HfO2 (space group Pca21), vacancy of O, on the O site with 4 Hf neighbours at a mean 2.18 Å, net spin 1 μB at charge +1 and 0 μB at charge 0, in a metastable form at charge +1 / r2SCAN meta-GGA (remark: such values missed their lab check) / emission width at 0 K (electron capture at charge +1): 0.46 eV / emission width at 0 K (hole capture at charge 0): 0.47 eV